Simulation summary

## bare (110) face of tungsten, reaction SiMe2(tBu)(NMe2) → SiMe2(tBu)* + NMe2* (SiMe2(tBu)(NMe2) = (tert-butyl)(dimethylamino)dimethylsilane), A = 1.13 nm² per cell
optB88-vdW//r²SCAN+rVV10 results
remark: not checked against measurements
reaction energy (from the separated reactants to the adsorbed products): -1.93 eV

## clean TiN (100) facet, reaction Ru(tmm)(CO)3 → Ru(tmm)(CO)2* + CO* (Ru(tmm)(CO)3 = tricarbonyl(trimethylenemethane)ruthenium) at a full inhibitor layer of benzaldehyde (bound by benzaldehyde → benzaldehyde*; 2.2 per nm²), less one molecule per cell,, A = 1.78 nm² per cell
r²SCAN+rVV10 results
remark: not checked against measurements
reaction energy (from the separated reactants to the adsorbed products): -0.83 eV

## bare TaN(100) (cubic, distorted), reaction MoO2Br2 → MoO2Br* + Br*, A = 1.54 nm² per cell
RPBE//r²SCAN+rVV10 results
remark: not checked against measurements; a structure isn't fully relaxed; its electronic state is in doubt; other bonds change too; the ideal slab's distortion is peculiar to this cell
reaction energy (from the separated reactants to the adsorbed products, with the surface annealed): -3.78 eV

## Cu2O(100) with 5.6 bridging OH per nm² (a model of copper's native oxide), carrying the product of O-H* + Ru(EtCp)(dmpd) → O-Ru(EtCp)* + Hdmpd, reaction Ru(EtCp)* + H2 → RuH* + EtCpH, A = 1.43 nm² per cell
r²SCAN+rVV10 results
remark: not checked against measurements; the precursor's own reaction is doubtful
reaction energy (from the separated reactants to the adsorbed products): 0.01 eV
reaction energy (from the separated reactants to the separated products): 2.55 eV
desorption energy of the gaseous product: 2.53 eV

## amorphous HfO2 with 6.7 OH per nm², reaction O-H* + HfCl4 → O-HfCl3* + HCl at a full inhibitor layer of isopropanol (bound by iPrOH + OH* → C3H7O* + H2O; 5.0 per nm²), 1.19 nm² cell
r²SCAN+rVV10 results
remark: not checked against measurements; includes a rearrangement of the surface; one patch of a glass that a learned potential made; other bonds change too
reaction energy (from the separated reactants to the adsorbed products): -0.81 eV
reaction energy (from the separated reactants to the separated products): -0.46 eV

## a-SiO2/O-Co(CO)2* with 4.1 OH nm⁻², formed via O-H* + CoCp(CO)2 → O-Co(CO)2* + CpH, reaction Co(CO)2* + H2 → Co(CO)(H2)* + CO, A = 1.45 nm² per cell
HSE06-D3(BJ)//r²SCAN+rVV10 results
remark: not checked against measurements; one patch of a glass that a learned potential made; the precursor's own reaction is doubtful; the slab has a lower form
reaction energy (from the separated reactants to the adsorbed products): 0.92 eV
reaction energy (from the separated reactants to the separated products): 1.17 eV
desorption energy of the gaseous product: 0.25 eV

## bare (111) face of platinum, reaction Ru(tmm)(CO)3 → Ru(tmm)(CO)2* + CO* (Ru(tmm)(CO)3 = tricarbonyl(trimethylenemethane)ruthenium) at a full inhibitor layer of acetic acid (bound by AcOH → C2H3O2* + ½ H2; 7.2 per nm²), less one molecule per cell,, A = 1.67 nm² per cell
optB88-vdW//r²SCAN+rVV10 results
remark: not checked against measurements; a spectator ligand has slipped on or left its metal; a surface atom is drawn up, over an unknown barrier; includes a rearrangement of the surface; the inhibitors move aside, over an unknown barrier
reaction energy (from the separated reactants to the adsorbed products): 1.52 eV

## amorphous MoO3 with 4.1 OH per nm² (a model of molybdenum's native oxide), carrying the product of O-H* + Mo(NtBu)2(NMe2)2 → O-Mo(NtBu)2(NMe2)* + HNMe2, reaction Mo(NtBu)2(NMe2)* + H2 → MoH(NtBu)(NHtBu)(NMe2)*, A = 1.46 nm² per cell
rev-vdW-DF2//r²SCAN+rVV10 results
remark: not checked against measurements; one patch of a glass that a learned potential made
reaction energy (from the separated reactants to the adsorbed products): -0.30 eV

## Si(100)-(2×1) with one Si–OH and one Si–H per dimer and all Si–OH sites along the same edge of the row, reaction Si-H* + MoCl5 → Si-Cl* + MoHCl4 at a full inhibitor layer of (dimethylamino)trimethylsilane (bound by SiMe3(NMe2) + H* → SiC3H9* + C2H7N; 3.4 per nm²), less one molecule per cell,, A = 1.18 nm² per cell
r²SCAN+rVV10 results
remark: not checked against measurements
reaction energy (from the separated reactants to the adsorbed products): -0.80 eV
reaction energy (from the separated reactants to the separated products): -0.21 eV

## AlN(0001), with NH2 on three in four of the top Al atoms and NH3 on the rest, carrying the product of N-H* + Ru(cymene)(chd) → N-Ru(cymene)(chd·H)*, reaction Ru(cymene)(chd·H)* + H2 → Ru(chd·H)(H2)* + cymene (with the co-reactant's H-H bond parted), A = 1.00 nm² per cell
rev-vdW-DF2//r²SCAN+rVV10 results
remark: not checked against measurements; the polar slab has an unscreened field; the precursor's own reaction is doubtful; the reference surface relaxed to a lower form
reaction energy (from the separated reactants to the adsorbed products): -1.04 eV
reaction energy (from the separated reactants to the separated products): -0.40 eV
desorption energy of the gaseous product: 0.63 eV

## bare (10-10) face of ruthenium, reaction MoCl5 → MoCl4* + Cl* at a full inhibitor layer of aniline (bound by aniline → C6H6N* + ½ H2; 3.3 per nm²), less one molecule per cell,, A = 0.92 nm² per cell
rev-vdW-DF2//r²SCAN+rVV10 results
remark: not checked against measurements; its electronic state is in doubt; r2SCAN+rVV10's magnetism here may be an artefact; the inhibitors move aside, over an unknown barrier
reaction energy (from the separated reactants to the adsorbed products): -2.80 eV

## bare (111) face of copper, reaction [C4H9S]* + Ru(EtCp)(NC4H4) → EtCp* + [C4H9S]Ru(NC4H4) (Ru(EtCp)(NC4H4) = (ethylcyclopentadienyl)(pyrrolyl)ruthenium) at a full inhibitor layer of butanethiol (bound by BuSH → C4H9S* + ½ H2; 6.1 per nm²), less one molecule per cell,, A = 1.48 nm² per cell
r²SCAN+rVV10 results
remark: not checked against measurements
reaction energy (from the separated reactants to the separated products): 2.67 eV